alpha-quartz GeO2(0001), 7.6 Å film | PBEsol | electron affinity χ 5.45 eV
hexagonal InS [P63/mmc], Sn_{In}, 1 in 16 | PBE+D3(BJ) (remark: doubtful: the moment doesn't fit the electron count, so bands are partly filled on this k-mesh) | total spin moment m_s of the cell 0.717 μ_B | largest atomic spin magnetic moment 0.086 μ_B
HfNbO4 [P21/c], (001) surface, 5.3 Å film | PBE | density of states N(E) averaged over approximately E_F ± 0.2 eV 0.434 states/eV per atom
1T-PtSe2, two-dimensional structure, 5 layers | r2SCAN (remark: doubtful) | work function 4.84 eV
VMoN2 [P-3m1] | PET-OMAD-S (machine-learned potential) | volume 9.1 Å3/atom
AgNO2 [Imm2], C substituting for N, 1 in 8 | r²SCAN+D3(BJ) | calculated largest E_g near the Fermi energy 0.442 eV | calculated E_LUMO − E_HOMO 0.442 eV
tetragonal MoGeSi(110) [I4mm], 4.6 Å film | vdW-DF-C09 | calculated energy band gap 0.00 eV
rhombohedral ordered InTe0.5Se0.5 [R3m], two-dimensional structure, 3 layers | PBE+D3(BJ) (remark: doubtful) | electron affinity χ 4.76 eV
Ba3HfPb2O9 [P4/mmm], neutral Ba vacancy (site 1 of 2), 30-atom cell, from the pure elements | PBEsol | defect formation enthalpy ΔH_f 9.00 eV
rhombohedral Zn3InGaO6 [R3m], Mg_{In}, 1 in 4 | PBE | a 3.313 Å | lattice parameter c 42.18 Å | ⟨d⟩ from the doped site to its 6 NNs 2.165 Å | atomic volume change ΔΩ/Ω_0 -1.232 %
ZrSnSe4, Se_{Sn}^{×} in a sheet, 36-atom cell | PBE | distance between the outermost atomic planes 3.362 Å | mean radial displacement of the defect's first coordination shell (positive outward) -0.094 Å | displacement d_max of the most displaced host atom 0.176 Å
monoclinic ordered BeCd0.5Zn0.5Te2 [Cm] | r2SCAN | volume 26.9 Å3/atom